Calculated properties

gas-phase abstraction Ru(EtCp)2 + CH3 → Ru(cyclo[C(CH2CH2)CHCHCHCH])(EtCp) + CH4 by ωB97X-D3(BJ) -> first reactant's reacting C–H bond length 1.10 Å, Mayer bond order of the first reactant's reacting carbon–hydrogen bond 0.97, Hirshfeld atomic charge on ruthenium in reactant 1 0.30 e, Hirshfeld charge of the reaction-site C atom in the first reactant -0.12 e
4H-SiC, nitrogen interstitial (N(i)), spin state with total moment 0 μB for defect charge +1 and 1 μB for defect charge 0 by DD-r²SCAN -> generalised configuration coordinate offset ΔQ between the +1 and 0 charge states 0.75 amu^½ Å, maximum atomic displacement between charge states +1 and 0 0.08 Å